DFT results

At the r2SCAN ΔSCF level, a Ga atom (neighbours O at 1.87, 1.87 and 1.90 Å; H at 1.58 Å; nearest metal Ga at 2.81 Å; 1.58 Å from the defect) at an O vacancy holding one H (charge -1; as H on metal; the missing O was bonded to 1 Ga and 2 Zn; nearest metals Ga at 1.8 Å, Zn at 2.3 Å, Zn at 2.7 Å, In at 3.1 Å and Ga at 3.8 Å) in amorphous InGaZnO4 of low density (4.75 g/cm³) (remark: not checked against measurements; a learned potential made the glass; metals trap two of the electrons, and in HSE06 such forms are almost never as stable as charge +1; without the cell's charged background, about 0.2 eV higher per unit of positive charge) shows a core-level Ga 2p binding-energy shift (relative to its element's mean in the defect-free film) of 0.61 eV.